Computed values

| Formula | Space group | System | expt. | Theory | Remark | Result |
|---|---|---|---|---|---|---|
| tetragonal Na2CuBiF6 | P4/mmm | - | - | DFT (PBEsol) | - | density 4.115 g/cm³; mean distance to the nearest neighbour 2.284 Å; lattice constant a 4.394 Å; lattice constant c 9.038 Å; mean distance from the Na site to its 4 nearest neighbours 2.578 Å |
| IrCoCu4Al6 | P2/m | - | - | SevenNet-l3i5 (machine-learned potential) | - | lowest optical phonon at the zone centre (negative if imaginary) -65.88 cm⁻¹ |
| zinc-blende GaAs | F-43m | - | bulk modulus = 74.8 GPa (single crystal, 300 K, from single-crystal elastic constants) | r2SCAN meta-GGA | - | bulk modulus 72 GPa |
| Fe3Bi4O6F6 | I-43m | - | - | r2SCAN meta-GGA | - | largest spin moment on one atom 3.690 μB |
| cubic ZrRh | Pm-3m | - | - | DFT (PBEsol) | - | bulk modulus 182 GPa |
| clinoenstatite (MgSiO3) | P21/c | - | - | r2SCAN+rVV10 | - | mean electron effective mass 0.43 electron masses |
| tetragonal SnSi2CGe2 | I-4m2 | biaxial ε∥ = -1.6%, (001) plane | - | DFT (PBEsol) | doubtful | density of states within about 0.2 eV of the Fermi level 0.310 states/eV per atom; energy relative to the unstrained cell 2.762 meV/atom |
| rhombohedral ordered MgS0.5Se0.5 | R-3m | - | - | DFT (PBEsol) | - | formation energy -1.37 eV per atom |
| cubic ZnZrF6 | Fm-3m | - | - | HSE06 hybrid DFT | - | calculated band gap 8.80 eV |
| orthorhombic YLu2Fe3O9 | Cmc2_1 | - | - | PBE+U | - | volume 12.4 Å³ per atom |
| monoclinic ordered InAs0.25P0.75 | Pm | - | - | DFT (PBE) | - | density 4.796 g/cm³; mean distance to the nearest neighbour 2.589 Å |
| tetragonal ordered Hf0.5Zr0.5O2 | P-4m2 | biaxial ε∥ = -0.5%, (110) plane | - | PBE0 | - | calculated band gap 6.67 eV |
| monoclinic CoNiGeSi | P2_1 | biaxial ε∥ = -1.5%, (100) plane | - | PET-OMat-S (machine-learned potential) | - | volume 11.8 Å³ per atom |
| monoclinic Na3Cu5O4 | Cm | -2.4% equibiaxial strain in (001), other strain components zero | - | DFT (PBEsol) | doubtful | mean in-plane stress, positive in tension -3.826 GPa |
| trigonal ZrMoCN | P3m1 | - | - | DFT-LDA | - | density of states within about 0.2 eV of the Fermi level 0.687 states/eV per atom; mean Fermi velocity 3.272 10⁵ m/s |
| B8 AlP | - | biaxial ε∥ = -0.5%, (0001) plane | - | GFN1-xTB (tight binding) | without LO-TO splitting | highest zone-center phonon frequency 271 cm⁻¹ |
| WNbS3Se | Cm | - | - | MACE-MPA-0 (machine-learned potential) | doubtful: it includes the strain energy of another functional's geometry | formation energy -0.83 eV per atom |
| hexagonal HfN | P6_3/mmc | biaxial ε∥ = -2%, (0001) plane | - | DFT (PBE) | - | density of states within about 0.2 eV of the Fermi level 0.277 states/eV per atom; energy relative to the unstrained cell 18.70 meV/atom; mean in-plane stress, positive in tension -12.81 GPa |
| tetragonal ordered Ga0.25Al0.75S | I-42m | P = 2.5 GPa | - | AM05 | - | density of states within about 0.2 eV of the Fermi level 0.084 states/eV per atom |
| rhombohedral HfSiO4 | R-3m | biaxial ε∥ = +1.5%, (0001) plane | - | r2SCAN meta-GGA | - | mean electron effective mass 0.65 electron masses |
| cubic CuMg | Pm-3m | - | - | r2SCAN+D3(BJ) | - | density of states within about 0.2 eV of the Fermi level 0.273 states/eV per atom; mean Fermi velocity 12.07 10⁵ m/s |
| γ′-Fe4C | - | biaxial ε∥ = +2%, (001) plane | - | DFT (PBE) | - | calculated band gap 0.00 eV |
| TaNb3O8 | C2/m | at 5 GPa | - | BLYP | - | calculated band gap 0.00 eV |
| In2PSb | R3m | - | - | DFT-LDA | - | formation energy -0.11 eV per atom |
| tetragonal ordered Hf0.25Zr0.75S2 | P-4m2 | - | - | SevenNet-0 (machine-learned potential) | - | volume 20.7 Å³ per atom |
| trigonal NbMoN2 | P-3m1 | P = 10 GPa | - | SCAN | - | density of states within about 0.2 eV of the Fermi level 0.378 states/eV per atom; mean Fermi velocity 6.347 10⁵ m/s |
| tetragonal CsTi2P2 | I4/mmm | - | - | MACE-MPA-0 (machine-learned potential) | - | volume 26.0 Å³ per atom |
| tetragonal CaTiO3 | I4/mcm | - | - | GLLB-SC | doubtful | mean electron effective mass 0.98 electron masses |
| Se | P3121 | +3% biaxial strain in the (0001) plane, other dimensions held | - | PBE+D3(BJ) | - | lowest optical phonon at the zone centre (negative if imaginary) 113.1 cm⁻¹ |
| anatase (TiO2) | - | uniaxially strained by +2% along [110] | - | DFT (PBEsol) | - | lowest optical phonon at the zone centre (negative if imaginary) 124.0 cm⁻¹ |
| Ba2ZrRuO6 | Fm-3m | - | - | DFT (PBE) | - | volume 14.1 Å³ per atom |
| tetragonal Hf5Co4Ni | P4/mmm | biaxial ε∥ = +3%, (001) plane | - | DFT (PBE) | - | calculated band gap 0.00 eV |